Computed values

formula; symmetry; case; functional; result
Sb2Se2Te; R-3m; Mg_Sb, 1 in 14; HSE06+D3(BJ); "theoretical widest gap near the Fermi level 0.755 eV; theoretical gap between filled and empty levels 0.000 eV"
K2NaBi; P63/mmc; (10-10) surface, 9.8 Å film; HSE06; theoretical band gap 0.3 eV
HgZn3Te4; Cm; (010) surface, 6.5 Å film; PBEsol; ionization potential 5.1 eV
Al2TiO5 (aluminum titanate); Cmc21; Zn_Al (site 1 of 2), 1 in 12; HSE06; "theoretical widest gap near the Fermi level 3.536 eV; theoretical gap between filled and empty levels 1.143 eV; net spin moment of the cell 1 μB; largest spin moment on one atom 0.246 μB"
CdZnI4; P-4m2; neutral I vacancy (next to 2 Zn), 24-atom cell, from the pure elements; rVV10; defect formation energy 3.1 eV
Sr8N4O; F-43m; (001) surface, 16.2 Å film; r2SCAN; surface energy 0.5 J/m²
ordered Si0.5Ge0.5O2; C2; -; PBEsol; theoretical band gap 4.0 eV
NiCN2 (nickel carbodiimide); Cmcm; C_N[0], 32-atom cell; B3LYP; largest spin moment on one atom 1.555 μB